Simulation summary

When HfSb (P213) (r2SCAN structure) is calculated with DFT (PBEsol), the ballistic conductance per area (across the (001) plane) is 0.414 ×10¹⁵ S/m², the ballistic conductance per area (across the (110) plane) is 0.410 ×10¹⁵ S/m² and the ballistic conductance per area (across the (111) plane) is 0.421 ×10¹⁵ S/m².

We ran HSE06 hybrid DFT on Ca2Pd2Cd (Immm) (r2SCAN structure, axes a < b < c) and found that its ballistic conductance per area (across the (001) plane) is 0.422 ×10¹⁵ S/m², its ballistic conductance per area (across the (100) plane) is 0.621 ×10¹⁵ S/m², its ballistic conductance per area (across the (010) plane) is 0.498 ×10¹⁵ S/m², its ballistic conductance per area (across the (110) plane) is 0.589 ×10¹⁵ S/m², its ballistic conductance per area (across the (101) plane) is 0.619 ×10¹⁵ S/m² and its ballistic conductance per area (across the (011) plane) is 0.488 ×10¹⁵ S/m².

When LuNiGa (Pnma) (r2SCAN structure, axes b < a < c) is calculated with DFT (PBEsol), the ballistic conductance per area (across the (001) plane) is 0.392 ×10¹⁵ S/m², the ballistic conductance per area (across the (100) plane) is 0.549 ×10¹⁵ S/m², the ballistic conductance per area (across the (010) plane) is 0.593 ×10¹⁵ S/m², the ballistic conductance per area (across the (110) plane) is 0.606 ×10¹⁵ S/m², the ballistic conductance per area (across the (101) plane) is 0.505 ×10¹⁵ S/m² and the ballistic conductance per area (across the (011) plane) is 0.551 ×10¹⁵ S/m².

When YAuAl (Pnma) (r2SCAN structure, axes b < a < c) is calculated with LAK, the ballistic conductance per area (across the (001) plane) is 0.325 ×10¹⁵ S/m², the ballistic conductance per area (across the (100) plane) is 0.325 ×10¹⁵ S/m², the ballistic conductance per area (across the (010) plane) is 0.555 ×10¹⁵ S/m², the ballistic conductance per area (across the (110) plane) is 0.497 ×10¹⁵ S/m², the ballistic conductance per area (across the (101) plane) is 0.330 ×10¹⁵ S/m² and the ballistic conductance per area (across the (011) plane) is 0.519 ×10¹⁵ S/m².

When MgGa2 (Pbam) (r2SCAN structure, axes c < a < b) is calculated with LAK, the ballistic conductance per area (across the (111) plane) is 0.498 ×10¹⁵ S/m².

When In$_{4}$IrSr (#51) (r2SCAN-relaxed structure, b < c < a) is calculated with HSE06 hybrid DFT, the ballistic conductance per area (across the (111) plane) is 0.283 ×10¹⁵ S/m².

When Rh$_{5}$Ca$_{2}$B$_{4}$ (#69) (r2SCAN-optimized geometry with lattice parameters a < b < c) is calculated with DFT (PBEsol), the ballistic conductance per area (across the (001) plane) is 0.423 ×10¹⁵ S/m², the ballistic conductance per area (across the (100) plane) is 0.418 ×10¹⁵ S/m², the ballistic conductance per area (across the (010) plane) is 0.380 ×10¹⁵ S/m², the ballistic conductance per area (across the (110) plane) is 0.416 ×10¹⁵ S/m², the ballistic conductance per area (across the (101) plane) is 0.418 ×10¹⁵ S/m² and the ballistic conductance per area (across the (011) plane) is 0.421 ×10¹⁵ S/m².

When Ta$_{3}$Sb (#223) (r2SCAN-relaxed structure) is calculated with r2SCAN + SOC, the ballistic conductance per area (across the (001) plane) is 0.148 ×10¹⁵ S/m², the ballistic conductance per area (across the (110) plane) is 0.152 ×10¹⁵ S/m² and the ballistic conductance per area (across the (111) plane) is 0.161 ×10¹⁵ S/m².